- wurtzite Al0.67Sc0.33N with La on 8.33% of the cation sites, (0001) film at +3% biaxial strain, one quasi-random Al28Sc16La4N48 cell, uniform polarization reversal through the layered hexagonal structure: r²SCAN (remark: not checked against measurements) activation barrier for ferroelectric switching 155.4 meV per formula unit, energy of the switched state relative to the initial state, with the dopant sites unchanged 10.6 meV per formula unit, ferroelectric polarization P_s along c, half of the total reversal 2P_s 85.8 μC cm⁻²
- the gas-phase dissociative electron attachment e⁻ + GaMe2I → GaMeI + CH3⁻: B2GP-PLYP-D3(BJ)//ωB97X-D3(BJ) (remark: not checked against measurements) thermochemical threshold E_th(0 K) 3.12 eV
- individual Pb atom on free-standing graphene with a pore-6 defect (six atoms of one ring removed) and 6 O substitutionals on the rim sites: HSE06+rVV10 on r2SCAN+rVV10 geometries (remark: the same calculation in r2SCAN+rVV10 missed its lab check) E_b at the lowest-energy site, relative to the free atom (positive = bound) 0.80 eV, energy at the global minimum site vs. adatom on the pristine sheet -0.34 eV
- amorphous SiO2 with 4.1 OH per nm², C atom (in C11H24HfN3; bonded to 3 H and N; one of 6 alike) of reacted HfCp(NMe2)3 (turned into C11H24HfN3 (with H from the slab, on O)), coverage 0.69 per nm²: PBEsol ΔSCF on r2SCAN+rVV10 geometries (remark: not checked against measurements; one small patch, and a learned potential made the glass; the surface is metastable, as it has a lower form; other products may be lower) ΔBE(C 1s) vs. C bonded to 3 H and 1 N in HfCp(NMe2)3(g) -0.35 eV
- Si0.5Ge0.5(100) (2×1) reconstruction with one H on each atom of the dimers, etch step (*Si)2(*SiH)GeH + Cl2(g) → (*Si)2GeHCl + *SiHCl (Cl2 breaking the Ge-Si dimer bond), Ge site with initial d(Ge–H) = 1.54 Å and d(Ge–Si) = 2.40, 2.41, 2.44 Å, 1.22 nm² supercell: transition-state theory on rev-vdW-DF2//r2SCAN+rVV10 (remark: r2SCAN+rVV10 missed its lab check on barriers; a lower path may exist; one random arrangement of the alloy) log10 of the rate per empty site in s⁻¹ for gas-phase reactant at 1 Torr crossing the barrier at 25 °C 3.6, log10 of the rate per empty site in s⁻¹ for gas-phase reactant at 1 Torr crossing the barrier at 250 °C 3.3, log10 of the rate per empty site in s⁻¹ for gas-phase reactant at 1 Torr crossing the barrier at 600 °C 3.3, log10 of the surface reaction rate constant in s⁻¹ at 25 °C, from the adsorbed state 9.4, log10 of the surface reaction rate constant in s⁻¹ at 250 °C, from the adsorbed state 10.7, log10 of the surface reaction rate constant in s⁻¹ at 600 °C, from the adsorbed state 11.4
- amorphous In-Zn oxide (In:Zn = 5:1), In atom (bonded to 6 O; 3.04 Å from the defect) at interstitial H (charge -1; as a hydroxyl; nearest metals In at 2.7 Å, In at 2.8 Å, In at 2.8 Å, In at 2.8 Å and In at 2.9 Å): LAK on r2SCAN geometries (remark: such values missed their lab check, which had only other elements; a learned potential made the glass; metals trap two of the electrons, and in HSE06 such forms are almost never as stable as charge +1; includes a lasting rearrangement of the glass) ¹¹⁵In C_Q -129 MHz
- TiHNF(ads) → TiHN(ads) + F(ads) on TiN(100) with mixed N/Ti termination: rev-vdW-DF2 (remark: this method missed its lab check) activation energy from the adsorbed reactant 1.91 eV
- Mo(110), with half a layer of O in threefold hollows (2×1), Cl atom (bonded to Si, and to Mo of the surface) of intact adsorbed SiMe3Cl, coverage 0.89 per nm²: RPBE ΔSCF on r2SCAN+rVV10 geometries (remark: its lab check passed, but had no case like this; at best metastable, as a reacted form is lower) E_B(Cl 2p3/2) (E_F = 0, calibrated to one experimental line) 199.73 eV
- elementary step CHNH* → HCN* + H* on the N-terminated (10-11) surface of ε-phase TaN: RPBE//rev-vdW-DF2 (remark: not checked against measurements) ΔE of reaction with adsorbates at infinite separation -0.34 eV
- amorphous Ga2O3, O atom (neighbours Ga at 1.86 Å (which has 4 O), Ga at 1.88 Å (4 O), Ga at 1.92 Å (2 O); 2.72 Å from the defect) at an O vacancy holding one H (charge 0; as H on metal; the missing O was bonded to 2 Ga; nearest metals Ga at 1.2 Å, Ga at 2.2 Å, Ga at 3.2 Å, Ga at 3.5 Å and Ga at 3.5 Å): LAK on r2SCAN geometries (remark: not checked against measurements; a learned potential made the glass; this form is never the stable one in HSE06) Fermi contact coupling A_iso of ¹⁷O -53.0 MHz, smallest-magnitude principal value of the ¹⁷O hyperfine tensor -47.4 MHz, ¹⁷O HFC tensor principal value of intermediate magnitude -47.7 MHz, principal ¹⁷O HFCC (largest in magnitude) -64.0 MHz
- amorphous InGaZnO4 with 6.9 OH per nm², C atom (in C2H7InNO; bonded to 3 H and N; one of 2 alike) of the adsorbed product of the step O-In(NMe2)2* + H2O → O-In(NMe2)(OH)* + HNMe2 (earlier: In(NMe2)3 monomer binds at O-H and loses NMe2 as HNMe2), coverage 0.86 per nm²: PBEsol ΔSCF on r2SCAN+rVV10 geometries (remark: not checked against measurements; one small patch, and a learned potential made the glass; the surface is metastable, as it has a lower form; the product may have lower forms) core-level C 1s binding-energy shift (relative to C bonded to 3 H and N in gaseous In(NMe2)3) -0.26 eV
- a parallel bilayer of InSe in AbbA BccB stacking, at -4% biaxial strain, sites lettered from the bottom, anions in capitals: HSE06 on r2SCAN+rVV10 geometries (remark: not checked against measurements) calculated energy gap 2.60 eV
- tetragonal Al3Ta(001) surface (I4/mmm, no. 139), D022 structure, 17.0 Å slab, relaxed in the 1×1 cell, cut between atomic planes 2.12 Å apart, with Al outermost on one side and Ta and Al on the other, on the side cut with Ta and Al outermost, for the Ta atom 0.33 Å below the outermost atom: r²SCAN atomic displacement along the outward surface normal from the bulk-truncated position -0.06 angstrom, in-plane displacement from the bulk position 0.00 angstrom, q_Bader -1.10 e, minimum Ta-Al distance 2.73 angstrom
- gaseous MgH(NHMe)⁺, doublet, cation of: hydrido(methylamido)magnesium: ωB97X-D3(BJ) distance from the magnesium centre to a ligand hydrogen atom 1.657 angstrom, distance between the magnesium and nitrogen atoms 2.085 angstrom, θ_H-Mg-N 177 deg
- Σ5 (310)[001] symmetric tilt CSL boundary in L1₂ Al3Sc with Al substituted by Mn, solute on the most highly compressed Al site, 1.06 nm² of boundary per solute atom: r²SCAN (remark: not checked against measurements) E_seg relative to a substitutional site in bulk Al3Sc (negative if bound) -0.10 eV
- isolated Al2O3(-201) slab of 4 cation layers built from the θ phase (C2/m), indices based on a 11.8 × 2.9 × 5.6 Å unit cell, bare surfaces: one-shot HSE06 on r2SCAN+rVV10 orbitals and geometries (remark: not checked against measurements) energy of the crystal that it was cut from relative to the bulk α (corundum, R-3c) phase 45.1 meV per cation
- m-HfO2, gold dopant on a hafnium site (AuHf), total magnetic moment 1 μB for q = -4 and 0 μB for q = -5: DD-r2SCAN + one-dimensional multiphonon theory with HSE06 coupling (remark: it has rearranged away from the named sites; one charge is never the lowest (negative U); an unsure charge correction; other routes probably dominate; the repulsion is overstated; such values missed their lab check badly, and real capture can be far faster) direct NMP electron capture cross section, 300 K, charge state -4 6.6e-23 cm²
- N-vacancy defect near the interface between Si3N4 and Si(001), 2.1 Å into the amorphous Si3N4 from interface 1, total charge +2, reaction: H in the N vacancy → the vacancy + H on a nearby anion: HISS + transition-state theory with a kT/h prefactor (remark: one path at one site in one model; more than one step, with one saddle converged; not checked against measurements) log10 of the zero-point-energy-corrected forward reaction frequency in Hz (s⁻¹) at 125 °C -12.1, log10 of the zero-point-energy-corrected forward reaction frequency in Hz (s⁻¹) at 400 °C -1.7
- bare Ir(111), ordered monolayer of the thiol C4H10S (R-SH → RS* + ½ H2, R = butyl), 3.93 molecules per nm², 1 per cell: optB88-vdW on rev-vdW-DF2 geometries (remark: not checked against measurements; a thicker slab probably binds a little more strongly) grafting energy per molecule from the vapour onto the ungrafted surface (favourable when negative) -2.07 eV
- W-terminated WC-type WC(0001) / fcc Rh(111) junction, lower crystal first, 13:16 ratio of surface cells, max. strain 1.2%, 14° between close-packed directions of adjacent crystals: RPBE (remark: the same calculation in r2SCAN missed its lab check; an idealized interface; a lower structure may exist) Rh-on-WC work of adhesion 4.54 J m-2
- a-Ta2O5 (4.7 OH/nm²), reaction SiMe2(NMe2)2 → SiMe2(NMe2)* + NMe2* (SiMe2(NMe2)2 = bis(dimethylamino)dimethylsilane), in-plane cell area 1.27 nm²: r2SCAN+rVV10 (remark: one patch of a glass that a learned potential made; the slab has a lower form) Bader charge of the reacting Ta atom at the transition state 3.00 e, Bader charge of the reacting O atom at the transition state -1.33 e, Bader charge of the reacting Si atom at the transition state 3.04 e, Bader charge of the reacting N atom at the transition state -1.34 e
- aqueous oxidation of the Si-Si bond of SiH2(SiH3)-SiH3 (a cluster model of silicon) by H2O2 with F⁻, nonconcerted oxidation, 3 additional explicit H₂O, 1 M preformed etchant complex: ωB97M-V/SMD//B3LYP-D4 (remark: this method missed its lab check) Gibbs free energy of the reactant complex relative to the separated reactants at 25 °C 23.5 kJ/mol, free energy of activation from the separated reactants to the first transition state at 25 °C (Si–O bond formation with 2 hydrogen transfers) 77.8 kJ/mol, G(intermediate) − G(separated reactants) with the bond still intact at 25 °C 74.9 kJ/mol, Gibbs free energy of TS2 (Si–O bond formation, Si–Si and O–O bond cleavage, 4 H transfers) relative to the separated reactants at 25 °C 106.0 kJ/mol, relative free energy of the product complex (PC) at 25 °C, with the sum of the isolated reactants set to zero -478.4 kJ/mol
- ligand exchange reaction [TiF2(H2O)4]⁺ + F⁻ → [TiF3(H2O)3] + H2O in water: PBE0-D3(BJ)/SMD//B3LYP-D4 with 12 explicit outer waters (remark: the same calculation in ωB97M-V/SMD missed its lab check; the method's mean absolute error on like measurements is 2.2 log units) log10 of the association constant at 25 °C 0.7
- otherwise chlorine-covered, 2×1-reconstructed (001) surface of silicon, reaction NH3(g) → NH2* + H* (dissociative adsorption) at the two atoms of one dimer (bare Si and bare Si), A_cell = 2.36 nm²: rev-vdW-DF2//r2SCAN+rVV10 (remark: r2SCAN+rVV10 missed its lab check on barriers) barrier height ΔE‡ referenced to the adsorbed reactant state 1.06 eV, TS energy relative to isolated reactants -0.82 eV, reverse barrier 1.57 eV
- β-N4Si3, phosphorus dopant on a silicon site adjacent to a nitrogen monovacancy (PSi–VN), charge -1, spin 1/2, on the N site with 3 Si at a mean 1.74 Å, about C1 symmetry, nucleus: Si with 4 N at 1.72 to 1.74 Å, 5.4 Å from the atom with the most spin: DD-PBE0 on HSE06 geometries (remark: this charge is never the stable one; the isotropic part lacks core polarization) ²⁹Si isotropic hf coupling (A_xx + A_yy + A_zz)/3 -30.3 MHz, ²⁹Si anisotropic hyperfine parameter b (with A∥ = a + 2b) -1.61 MHz
- AlOF (amorphous), reaction Al* + 3 F* + Hacac(g) → Al vacancy + AlF2(acac)(g) + HF(g) at a top Al atom (originally bonded to 4 F and 2 O), rebuilt surface, 1.39 nm² simulation cell: RPBE//r2SCAN+rVV10 (remark: r2SCAN+rVV10 missed its lab check on which materials etch; one site of one small amorphous model) overall ΔE per removed atom 2.15 eV
- solid C15H30N3S6Sb (SMILES CCN(CC)C(=S)[S][Sb]([S]C(=S)N(CC)CC)[S]C(=S)N(CC)CC), molecular crystal, space group P21/c, 4 formula units per primitive cell, an ordered model of a disordered crystal: r2SCAN-D4//rev-vdW-DF2 (remark: the same calculation in rev-vdW-DF2 missed its lab check on differences between like compounds) energy of sublimation in the static-lattice approximation 177.4 kJ/mol, enthalpy of sublimation at 298 K, estimated as the static sublimation energy minus 2RT 172.5 kJ/mol, ΔE_disp (D4 part of the static sublimation energy) 110.8 kJ/mol
- tetragonal (P42/nmc) Hf0.5Zr0.5O2 with Ca on 3.12% of the cation sites and compensating vacancies on 1.56% of the O sites, clamped to the polar phase's (111) plane at -3% biaxial strain, in its own lowest orientation, one quasi-random Zr16Hf15CaO63 cell: r2SCAN+rVV10 (remark: the tetragonal cell is distorted, and is tetragonal only on average) mean atomic charge of Ca from Bader analysis 1.59 e, mean atomic charge of Hf from Bader analysis 2.72 e, mean atomic charge of Zr from Bader analysis 2.68 e, mean atomic charge of O from Bader analysis -1.35 e
- AlCl2(ads) → AlCl(ads) + Cl(ads) on CoAl(110) with mixed Al/Co termination: harmonic transition-state theory on rev-vdW-DF2 (remark: this method missed its lab check on barriers) decadic logarithm of the forward rate coefficient in s⁻¹ at 200 °C 10.6, decadic logarithm of the forward rate coefficient in s⁻¹ at 300 °C 10.9, decadic logarithm of the forward rate coefficient in s⁻¹ at 400 °C 11.2, log10 k_b (s⁻¹ per site, unit coverages) at 300 °C 8.3
- gaseous Hf(SiMe3)Cl3, name: trichloro(trimethylsilyl)hafnium: ωB97X-D3(BJ) zero-point vibrational energy 3.138 eV
- Σ3 (111)[1-10] symmetric tilt grain boundary in CsCl-type NiAl, 0 K tensile test along the boundary normal without Poisson contraction, 32-site bicrystal, smallest width 4.0 Å, boundary separation 14 Å, cutoff energy 450 eV, strain referenced to the pristine bicrystal length, tensile positive: r²SCAN tensile stress at 16.5% strain 24.9 GPa, tensile stress at 17.25% strain 25.2 GPa
- hexagonal C2SiTi3 (P63/mmc, no. 194), copper diffusion via vacancies, substituting for Si, as a complex with a vacant Si site: r²SCAN (remark: this method missed its lab check; diffusion in real samples may be far faster) diffusion activation energy at the equilibrium vacancy concentration, bulk Si reference 2.80 eV